Simulation summary

When tetragonal sodium tetrafluoroaurate (NaAuF4) in I4/mcm, tetragonal is calculated with PBE0 (remark: without LO-TO splitting), the highest Γ-point phonon frequency is 597 cm^-1.
When rhombohedral AlGeSe in R-3m, rhombohedral is calculated with G0W0 with the Wannier-Mott model (from r2SCAN) (remark: with the binding by the Wannier-Mott model), the computed Eg^opt (G0W0+BSE) is 1.69 eV and the energy of the lowest-lying direct excitonic state at the G₀W₀+BSE level is 1.72 eV.